Ir(111) surface with a 1/4 ML (2×2) oxygen overlayer in fcc hollow sites, surface Ir atom (bonded to 9 Ir, and to 2 Si of the adsorbate; 1.3 Å below the adsorbate-free surface's top heavy atom) beside reacted Si2H6 (split into HOSi (with O from the slab, on Ir), 4 × H (on Ir) and SiH (on Ir and O)), surface coverage 0.98 nm⁻²
functional: r2SCAN ΔSCF on r2SCAN+rVV10 geometries
remark: its lab check passed, but had no case like this; other products may be lower
Ir 4f7/2 core-level binding energy (CLBE, Fermi-level reference, aligned to one measured peak): 60.37 eV
EB(Ir 4f7/2) − EB(substrate Ir 4f7/2): -0.44 eV
Ir 4f7/2 XPS shift due to initial-state effects, measured from the substrate's own peak: -0.44 eV
final-state contribution to the Ir 4f7/2 core-level shift relative to the substrate peak: 0.00 eV